Computed values

Interstitial vanadium diffusion in 4H-carborundum (path: the lowest for long-range travel within one plane, charge +2) was studied in DFT-r2SCAN (remark: the supercell may bias an open shell's anisotropy; not checked against measurements), where its lowest principal value of the saddle's elastic dipole less the ground state's orientation average (positive if it expands the crystal) equals -7.2 eV, its middle principal value of the saddle's elastic dipole less the ground state's orientation average (positive if it expands the crystal) equals 3.0 eV and its highest principal value of the saddle's elastic dipole less the ground state's orientation average (positive if it expands the crystal) equals 24.3 eV.